HSE06 ΔSCF on r2SCAN+rVV10 geometries predicts that an Al atom (bonded to 3 Cl, and to 3 O of the surface) of intact adsorbed AlCl3 on clean α-Al₂O₃(0001) slab (surface coverage 0.73 nm⁻²) (remark: its lab check passed, but had no case like this) has an Al 2p3/2 binding energy shift relative to the substrate peak of 2.06 eV.